When CdAlSbS(11-20) surface (R3m) (10.6 Å thin film) is calculated with rev-vdW-DF2, the electron affinity is 4.26 eV. When KAsSeO6(11-20) surface (P312) (7.3 Å thin film) is calculated with hybrid DFT (HSE06), the electron affinity is 4.18 eV.